First-principles data

We ran SG4 on hexagonal KScPo$_2$ in P6$_3$/mmc and found that its hole effective mass (harmonic mean over directions) is 0.231 m0. When rhombohedral CsLaSSe in R3m is calculated with PBEsol, the hole effective mass (harmonic mean over directions) is 0.703 m0, the modulus of rigidity (Hill average) is 20.35 GPa, the Hill Young's modulus E$_H$ is 51.70 GPa, the elastic modulus C$_{11}$ is 68.04 GPa and the elastic modulus C$_{12}$ is 21.93 GPa. When rhombohedral Cs$_4$BeAs$_2$ in R$\bar{3}$m is calculated with r²SCAN+D3(BJ)-ATM, the hole effective mass (harmonic mean over directions) is 1.258 m0. When hexagonal LiBeAs in P6$_3$mc is calculated with r²SCAN, the hole effective mass (harmonic mean over directions) is 0.231 m0. When trigonal ordered Sn$_{0.8}$Si$_{0.2}$S$_{0.8}$Se$_{1.2}$ in P3m1 is calculated with r²SCAN+D3(BJ) (remark: doubtful: two programs disagree under rVV10), the hole effective mass (harmonic mean over directions) is 0.585 m0. We ran PBEsol on tetragonal ordered ZnS$_{0.25}$Se$_{0.5}$Te$_{0.25}$ in I$\bar{4}$ and found that its hole effective mass (harmonic mean over directions) is 0.248 m0, its modulus of rigidity (Hill average) is 28.53 GPa, its Hill Young's modulus E$_H$ is 74.44 GPa, its elastic modulus C$_{11}$ is 87.68 GPa, its elastic modulus C$_{12}$ is 51.51 GPa and its elastic modulus C$_{13}$ is 51.56 GPa. When trigonal Cd$_2$Zn$_4$SeTe$_5$ in P3m1 is calculated with r²SCAN, the hole effective mass (harmonic mean over directions) is 0.289 m0. When trigonal Mg$_3$Cd$_3$Se$_2$Te$_4$ in P3m1 is calculated with PBEsol+D3(BJ), the hole effective mass (harmonic mean over directions) is 0.283 m0. When GaAl2PAs2 in I-4m2 is calculated with r²SCAN, the hole effective mass (harmonic mean over directions) is 0.267 m0. We ran MS1 on orthorhombic Al$_2$GaBAs$_4$ in Pmm2 and found that its hole effective mass (harmonic mean over directions) is 0.220 m0. When monoclinic Hf$_2$TiO$_6$ in C2/m is calculated with PBEsol (remark: doubtful), the hole effective mass (harmonic mean over directions) is 3.120 m0. When rhombohedral MgLa$_2$HfO$_6$ in R$\bar{3}$ is calculated with r²SCAN, the hole effective mass (harmonic mean over directions) is 1.101 m0.